HfZr3Ti4Mn4Ru4 in P-43m by PBEsol → alloy formation enthalpy from the F-43m parent compounds ZrTiMnRu and HfTiMnRu 0.156 meV per atom, G_Hill 80.47 GPa, Hill-averaged Young's modulus 212.1 GPa, ω_max(Γ) of the simulation cell 294.0 cm⁻¹, Poisson's ratio (Hill) 0.318, v_L (polycrystal) 5.822 km/s
Hf3ZrTi4Mn4Ru4 in P-43m by PBEsol → alloy formation enthalpy from the F-43m parent compounds ZrTiMnRu and HfTiMnRu 0.209 meV per atom, G_Hill 84.30 GPa, Hill-averaged Young's modulus 221.5 GPa, ω_max(Γ) of the simulation cell 283.3 cm⁻¹, Poisson's ratio (Hill) 0.314, v_L (polycrystal) 5.530 km/s